PBE run on SrPbGe2O6 in P4/mmm (remark: doubtful: it includes the strain energy of another functional's geometry) finished: formation energy = -1.7 eV/atom
LDA run on PtNiSTe in R3m, rhombohedral (remark: doubtful: it includes the strain energy of another functional's geometry) finished: formation energy = -0.2 eV/atom
PBE run on Si3Ge2Sn in P3m1 finished: formation energy = 0.1 eV/atom
MACE-MPA-0 (machine-learned potential) run on Cu7Zn in P2/m, monoclinic finished: formation energy = 0.0 eV/atom
PBE+U run on Ba2SrNi2O5 in Immm, orthorhombic finished: formation energy = -2.2 eV/atom
r2SCAN+D3(BJ) run on Li2Ag4O3 in P-3m1, trigonal (remark: doubtful: it includes the strain energy of another functional's geometry) finished: formation energy = -0.6 eV/atom
rev-vdW-DF2 run on NbWS2Te2 in P3m1, trigonal (remark: doubtful: it includes the strain energy of another functional's geometry) finished: formation energy = -0.6 eV/atom
PBE+D3(BJ) run on Sn4S2Se3Te3 in P3m1, trigonal finished: formation energy = -0.3 eV/atom
PET-OMAD-S (machine-learned potential) run on GeSiS2Se2 in P1, P1 order with 58% unlike pairs finished: formation energy = -0.4 eV/atom
MACE-MPA-0 (machine-learned potential) run on ordered Mg0.4Zn0.6O in R3m, rhombohedral finished: formation energy = -2.0 eV/atom
LDA run on Na2TaNbO6 in R-3 finished: formation energy = -2.9 eV/atom
SevenNet-l3i5+D3(BJ) (machine-learned potential) run on KScZr2O6 in Amm2 finished: formation energy = -3.0 eV/atom
TPSS run on Hf2CN in P2/m, monoclinic (remark: doubtful: it includes the strain energy of another functional's geometry) finished: formation energy = -1.6 eV/atom
PET-OMat-S (machine-learned potential) run on ZrNbMo2N4 in P2/m, monoclinic finished: formation energy = -0.8 eV/atom
PBEsol run on ordered Al0.4Sc0.6N in Immm, orthorhombic finished: formation energy = -1.7 eV/atom
SCAN run on 14H-carborundum (remark: doubtful: it includes the strain energy of another functional's geometry) finished: formation energy = -0.3 eV/atom; vs lab value: SiC (cubic, beta, F-43m): formation enthalpy = -65.3 kJ/mol (298.15 K)